(2×1) Si0.5Ge0.5(100) with one fluorine atom chemisorbed on each atom of the surface dimers, etch step (*Ge)(*Si)GeF2 + F2(g) → (*Ge)GeF3 + *SiF (F2 breaking the Ge-Si back bond; once the site has reacted with 1 F2), Ge centre, initial d(Ge–F) = 1.72, 1.78 Å, d(Ge–Si) = 2.40 Å, d(Ge–Ge) = 2.43 Å, breaking the bond initially 2.40 Å long, 1.22 nm² cell | r2SCAN+rVV10 (remark: a ligand bridges two atoms, which the equation doesn't show; one random arrangement of the alloy; other bonds change too) | zero-point vibrational energy (ZPVE) contribution to the reaction energy from isolated reactants to product: 0.05 eV
reaction Co(tmeda)Cl2* → CoCl2* + tmeda* on Co/Si-terminated CoSi(100) precovered with 14.1 Si per nm², 1.56 nm² cell, tmeda: tetramethylethylenediamine | RPBE//rev-vdW-DF2 (remark: the surface itself rearranges; a lower path, on which other bonds change too, may exist; only an estimate, as no saddle converged; further bonds break past the saddle) | E_TS − E(gas-phase reactant): 0.28 eV
Pca2_1 Hf0.5Zr0.5O2(111) ferroelectric capacitor with Rh(111) electrodes under short-circuit boundary conditions, 10 cation monolayers, chemically ordered, fcc Rh epitaxially strained to the ferroelectric, atomically sharp interfaces, monodomain, P referenced to the Fm-3m fluorite phase, layers counted along P | r2SCAN+rVV10 (remark: not checked against measurements) | average Bader charge of the cations in cation plane 7: 2.67 e | average Bader charge of the cations in cation plane 8: 2.67 e | average Bader charge of the cations in cation plane 9: 2.67 e | average Bader charge of the cations in cation plane 10: 2.54 e
β-trisilicon tetranitride, Na interstitial (Na(i)), charge state +1 | HSE | d(Na–N) for the 6 closest N atoms: 2.48 angstrom
HfO2 (space group Pca21), interstitial O next to interstitial O, charge -1, spin 1/2, about C1 symmetry, nucleus: Hf with 8 O at 2.03 to 2.29 Å, 4.29 Å from the atom with the most spin | HSE (remark: this charge is never the stable one; the electron may be partly the host's own; the isotropic part lacks core polarization) | smallest-magnitude principal value of the ¹⁷⁷Hf hyperfine tensor: 4.81 MHz | intermediate-magnitude principal value of the ¹⁷⁷Hf hyperfine tensor: 4.88 MHz | ¹⁷⁷Hf HFC principal value A_ii (greatest in magnitude): 16.4 MHz
reaction Zr(CH3O)(MeCp)(CH3)* → Zr(CH3O)(CH3)* + (MeCp)* on Si-terminated ZrSi2(021) (axes c < a < b) | r2SCAN+rVV10//rev-vdW-DF2 (remark: this method puts whole depositions too far uphill) | ΔE_rxn (species adsorbed separately): 0.83 eV
antipolar orthorhombic Pbca ZrO2 with 1.56% uncompensated O vacancies on the O sites, lattice-matched to the (111) plane of the polar phase at +2% biaxial strain, in its own lowest-energy orientation, Zr32O63 supercell | HSE06 on r2SCAN+rVV10 geometries (remark: not checked against measurements) | top of the occupied states relative to that of the polar orthorhombic Pca2_1 film, anion-aligned: -0.02 eV | conduction band edge relative to that of the polar Pca21 film, with levels aligned at the anions: -0.09 eV
Al2Sc (space group Fd-3m), free-standing 0.5 nm thick (100) film, 5 atomic layers, both faces Al-terminated, 300 K, current along the less conductive in-plane <110> axis | PBEsol on rescaled r2SCAN geometries (remark: not checked against measurements) | Sharvin conductance per width G_Sh/W at a Fermi-level offset of -0.2 eV: 4.10 G₀/nm | Sharvin conductance per width G_Sh/W at a Fermi-level offset of -0.1 eV: 3.72 G₀/nm | Sharvin conductance per width G_Sh/W at a Fermi-level offset of +0.1 eV: 2.07 G₀/nm | Sharvin conductance per width G_Sh/W at a Fermi-level offset of +0.2 eV: 2.18 G₀/nm
zirconium trialuminide (101) (space group I4/mmm, tetragonal), D023 structure, 15.6 Å slab, with a stepped cut in a cell of 8.00 × 9.06 Å at 77°, on one of the slab's two faces, for the Al atom 0.49 Å below the outermost atom | r²SCAN | q_Bader: -0.30 e | nearest-neighbour Al-Al distance: 2.547 angstrom
Co (space group P63/mmc), S migration by the interstitial mechanism, ferromagnetic, at the highest saddle for diffusion in three dimensions, S next to 9 Co | RPBE (remark: rough, from a coarse k-mesh) | defect relaxation volume: 18.5 Å³
corundum (aluminum(III) oxide), O self-interstitial next to La at the Al position (O(i)–La(Al)), charge +1, spin 1/2, about C1 symmetry, nucleus: O with 1 O at 1.32 Å, 1 Al at 1.78 Å and 1 La at 2.56 Å, part of the defect and with the most spin | PBEsol on HSE06 geometries | isotropic ¹⁷O hyperfine constant A_iso: -16.2 MHz | electron–nuclear dipolar coupling constant T for ¹⁷O (A∥ = A_iso + 2T): -71.0 MHz | eQV_zz/h at the ¹⁷O nucleus: 13.2 MHz | Voronoi spin population of the atom: 0.394 electrons
α-dibismuth triselenide, Ge at the Bi position (Ge(Bi)), under the most favourable growth conditions for the dopant, Δμ_Ge = -0.07 eV and Δμ_Bi = -0.47 eV relative to the elemental phases | r2SCAN+rVV10 with HSE06 band edges (remark: not checked against measurements) | charge-state +1 formation energy (E_F at the VB maximum): 0.42 eV | charge-state 0 formation energy (E_F at the VB maximum): 0.84 eV | charge-state -1 formation energy (E_F at the VB maximum): 0.90 eV | defect formation energy E^f for a mid-gap Fermi level: 0.49 eV
clean GaN(10-10), Ta atom (bonded to 5 Cl, and to 2 N of the surface) of intact adsorbed TaCl5, surface coverage 1.01 nm⁻² | r2SCAN ΔSCF on r2SCAN+rVV10 geometries (remark: its lab check passed, but had no case like this; partly dissociated, with a bond stretched by over 18%; its calibration, in a metal, may not carry over; less sure, as electrons probably drifted into a level that the hole pulls down; less sure for a transition metal in a compound) | Ta 4f7/2 BE (vs. E_vac of the adsorbate-free surface, one-point calibration to experiment): 31.37 eV
an NbOI2-type monolayer of HfOF2, in a form with no polar shift, on its own relaxed lattice | LDA (remark: not checked against measurements; it has no polar well) | ΔE relative to the polar phase: 0.0 meV per 8-atom cell
aqueous hydrolysis intermediate for Ga-As bond scission in the GaAs model cluster Ga(OH)2(H2O)-AsH2 by H2O, 4 further explicit waters, in pure water, hydrolysis; at this point: with the bond whole and no new group other than water on the metal | B3LYP-D4/C-PCM | length of the Ga–As bond to the leaving group: 2.974 angstrom
lone Sb ad-atom directly on MgO(100), with no layer in between | r2SCAN+rVV10 (remark: not checked against measurements) | energy change on adsorbing an isolated atom on the surface (negative if bound): -0.679 eV